Calculated properties

We ran WC on a (010)-oriented N₂TiZr₂ surface (C2/m, #12) (6.9 Å thick film) (remark: doubtful: it includes the strain energy of another functional's geometry) and found that its surface energy is 1.9 J/m2.
We ran vdW-DF2 on the (001) surface of LaRhGe2 (Cmcm) (8.7 Å film) and found that its density of states within about 0.2 eV of the Fermi level is 0.715 states/eV per atom.